Calculated properties

We ran r2SCAN on a Ga-for-Al substitution (next to 9 Al, 2 Mo and 3 Ru) in MoRuAl$_4$ (Cmmm, no. 65) (1 of 24 replaced) and found that its DOS within ~0.4 eV of E$_F$ is 0.809 states/eV per atom.

We ran r2SCAN on a Hf-for-Y substitution in YPdGe$_2$ (P2$_1$/m, no. 11) (1 of 8 replaced) and found that its DOS within ~0.4 eV of E$_F$ is 0.314 states/eV per atom.

When Ge substituting for Al in Cu3Al (Pm-3n) (1 in 8) is calculated with r2SCAN, the DOS within ~0.4 eV of E$_F$ is 0.240 states/eV per atom.

When Ni substituting for Rh in RhCoCuAl3 (C2) (1 in 4) is calculated with PBEsol, the DOS within ~0.4 eV of E$_F$ is 0.454 states/eV per atom.